r2SCAN predicts that trigonal ZnRu2Sc3 (P-3m1, trigonal) has a wavelength (dip in reflectance) of 460 nm and a reflectance (dip in reflectance) of 42 %.
r2SCAN gives orthorhombic SnPd5Sc6 (Cmmm, orthorhombic) a field gradient Vzz (Sn) of 1.92 ×10²¹ V/m² and a field gradient's asymmetry (Sn) of 0.03.
r2SCAN+U predicts that trigonal TaCr2O6 (P-31m, trigonal) has a mean Bader basin volume (Cr) of 7.0 Å³, a mean Bader basin volume (Ta) of 9.1 Å³ and a mean Bader basin volume (O) of 11.3 Å³.
r2SCAN predicts that Cs2ZnZr2F12·6H2O (P21/c) has a volume of 12.2 Å³ per atom.
r2SCAN gives tetragonal CuCaF4 (I4/mcm, tetragonal) a net magnetic moment of 0.00 μB per atom.
r2SCAN gives monoclinic TiNp2Na3S6 (C2/m, monoclinic) a volume of 22.3 Å³ per atom.
HSE06 gives cubic UCeK2O6 (Fm-3m, cubic) a calculated least direct gap of 3.81 eV, a calculated band gap with spin-orbit coupling of 3.24 eV and a calculated least direct gap with spin-orbit coupling of 3.24 eV.
r2SCAN gives hexagonal Ni3MnMg2 (P6_3/mmc, hexagonal) a log moment slope with log volume of 0.51 and a hydrostatic bulk modulus of 117 GPa.